{"compound": "BeHg2ZnTe4", "space_group": "R3m, No. 160", "method": "vdW-DF2", "E_form [eV/atom]": -0.1}
{"compound": "CdMg2ZnTe4", "space_group": "Pmm2", "method": "AM05", "E_form [eV/atom]": -0.6}
{"compound": "Zr2PtPdGa2", "space_group": "P-6m2, No. 187", "method": "HSE06", "remark": "doubtful: it includes the strain energy of another functional's geometry", "E_form [eV/atom]": -1.0}
{"compound": "ordered IrI2.5Br0.5", "space_group": "Cm, No. 8", "method": "optPBE-vdW", "E_form [eV/atom]": -0.5}
{"compound": "ZrCoGe2", "space_group": "P4/nmm", "method": "SevenNet-0 (machine-learned potential)", "E_form [eV/atom]": -0.6}
{"compound": "In7PAs4Sb2", "space_group": "R3m", "method": "PET-OMat-S (machine-learned potential)", "E_form [eV/atom]": -0.2}
{"compound": "BiSeBr", "space_group": "P3m1, No. 156", "method": "rev-vdW-DF2", "E_form [eV/atom]": -0.7}
{"compound": "KLiAgF6", "space_group": "P-31c, No. 163", "method": "PET-MAD-S 1.6 (machine-learned potential)", "E_form [eV/atom]": -2.0}
{"compound": "AgMnTiS4", "space_group": "Imma, No. 74", "method": "r²SCAN+rVV10", "remark": "doubtful: it includes the strain energy of another functional's geometry", "E_form [eV/atom]": -1.1}
{"compound": "Fe5Al3", "space_group": "Cmmm, No. 65", "method": "LDA", "E_form [eV/atom]": -0.3}
{"compound": "Ge2SnSe2Te2", "space_group": "C2/m, No. 12", "method": "rev-vdW-DF2", "E_form [eV/atom]": -0.1}
{"compound": "Sn2HfS6", "system": "sheet", "method": "LDA", "remark": "doubtful: it includes the strain energy of another functional's geometry", "E_form [eV/atom]": -0.8}